Formula & Space group & System & Method & Remark & Result \\
\hline
otherwise H-covered Ge(110) & - & reaction SiH3Cl(g) → SiH2Cl* + H* (dissociative adsorption) at two bonded surface atoms (bare Ge and bare Ge), 1.36 nm² cell & HSE06-D3(BJ)//r2SCAN+rVV10 with a CCSD(T) cluster correction & r2SCAN+rVV10 missed its lab check on barriers & Ea (relative to the adsorbed state) 0.73 eV; ETS − E(separated reactants) 0.34 eV; activation energy of the reverse reaction 2.13 eV; effective energy barrier (largest climb from any state to any later state on the path) 0.73 eV \\
a-InGaZnO4 at a low density of 5.24 g/cm³ & - & 96 O atoms, defect-free, quenched sample 8 & HSE06 on r2SCAN geometries & such values missed their lab check; a learned potential made the glass & average magnitude of the ¹⁷O quadrupole coupling constant C_Q over all O atoms 4.27 MHz; mean absolute ¹⁷O quadrupolar coupling constant C_Q over the 68 sites coordinated by 3 metal atoms 5.06 MHz; mean absolute ¹⁷O quadrupolar coupling constant C_Q over the 28 sites coordinated by 4 metal atoms 2.36 MHz \\
gaseous PdOCl & - & name: chlorooxopalladium & B2GP-PLYP-D3(BJ)//ωB97X-D3(BJ) & the doublet is spin-contaminated, so the true gap may differ much & electronic energy of the doublet relative to the quartet 0.36 eV \\
initially clean bixbyite In2O3(111) with 6.8 O atoms per nm² each replaced by 2 Br & - & 1.78 nm² cell & rev-vdW-DF2//r2SCAN+rVV10 & a rebuilt layer, which a real surface needn't reach & change in the vacuum level from the unmodified surface, with potentials aligned deep in the slab 1.19 eV \\
bare Cu(111) versus amorphous Al2O3 with 7.2 OH per nm² & - & initial uptake of trimethylaluminium after the inhibitor bis(dimethylamino)dimethylsilane (100 Pa; a full layer wherever it stays), precursor at 10 Pa & transition-state theory on optB88-vdW//r2SCAN+rVV10 (no better than guessing on published processes) & r2SCAN+rVV10 missed its lab check on sticking probabilities; first steps on ideal surfaces, not a film's selectivity; one patch of a glass that a learned potential made; the limits are for a further step that takes 1 s or no time; the slab has a lower form; this approach missed its lab check on selectivity & lower limit of the common logarithm of the Cu(111)-to-Al2O3 uptake-rate ratio at 150 °C -8.4; upper limit of log10 of the uptake rate on Cu(111) over that on Al2O3 at 150 °C 0.2 \\
CH3CH* → CH2CH* + H* on Al/Sc-terminated Al3Sc(111) & - & - & RPBE//rev-vdW-DF2 & not checked against measurements & ΔEr (each adsorbed species calculated separately) 0.71 eV \\
Si3Ge (P-4m2) with Al on 1.56% of the Ge sites (1.9×10²⁰ cm⁻³) & - & ordered alloy, periodic array of neutral dopants, at the undoped r2SCAN lattice, no spin-orbit coupling & LAK on r2SCAN geometries & not checked against measurements & penetration of the Fermi level into the valence band 0.110 eV; height of the conduction-band minimum (CBM) above the Fermi energy 1.011 eV \\
alpha-quartz SiO2 & P3_221 & tin at the silicon position paired with fluorine at the oxygen position (Sn(Si)–F(O)), charge +1, atom: F with 1 Si at 1.61 Å, part of the defect & PBEsol ΔSCF on r2SCAN geometries & such values missed their lab check, which had only other elements & F 1s XPS chemical shift vs. F on the O site (q = +1) -2.63 eV \\